Calculated properties

Compound  Case  Functional  Remark  Result
H-covered Ge(001)-2×1  reaction Cl(g) + H* → HCl(g) (abstraction by a radical) at a surface Ge atom, 2.56 nm² cell  RPBE//r²SCAN+rVV10  r2SCAN+rVV10 missed its lab check on barriers; no saddle was found; the barrier from the intact adsorbed state is unknown; the path is probably at a poor site  overall reaction barrier, maximum energy rise from any state to a subsequent state, including product desorption 0.00 eV
zinc-blende ZnS(110), with one H2S for each top Zn, a third of them split into SH and H  O atom (bonded to S and Zn of the surface) of reacted O3 (split into HO2 (with H from the slab, on S) and HOS (with SH from the slab, on Zn)), coverage 0.82 per nm²  PBEsol ΔSCF on r²SCAN+rVV10 geometries  not checked against measurements; the surface is metastable, as it has a lower form; other products may be lower  O 1s binding energy minus that of O bonded to O in gaseous O3 -4.22 eV